TlSbO₄ [I4₁md] | r2SCAN+rVV10 | average volume per atom: 12.9 Å³/atom
LiCaYF6 [I41/a] | r2SCAN | ΔEf: -4.09 eV atom⁻¹
zinc tin nitride (ZnSnN₂) [Pmc2₁] | r2SCAN | ΔEf: -0.08 eV atom⁻¹
LiIrB [Fddd] | PBE | modulus of elasticity in shear: 54 GPa | Young's modulus E: 145 GPa
FeMo2O4 [I41/amd] | a study of an altermagnet's splitting in HSE06 (with r2SCAN+U's k-mesh correction) (remark: from a coarse k-mesh) | average altermagnetic spin splitting (HSE06): 0.050 eV
NaCrVF₆ [P312] | r2SCAN+U | ΔEf: -3.02 eV atom⁻¹
CdNiF6 [R-3] | r2SCAN | total magnetic moment per atom: 0.00 μB per atom
Tl₂SbCl₅ [C2] | HSEsol | ΔEf: -0.97 eV atom⁻¹
AgSc₂AsTe₂ [P3̄m1] | r2SCAN | bulk elastic modulus: 65 GPa
YTi₂Si₂ [I4/mmm] | PBE | average volume per atom: 18.5 Å³/atom
Gd₄Mg₅Ag₇ [P4̄3m] | PBE | average volume per atom: 22.4 Å³/atom
Mn₂GeO₆ [P4₂/mnm] | r2SCAN+U | calculated smallest valence-to-conduction band separation at the same k-point: 1.09 eV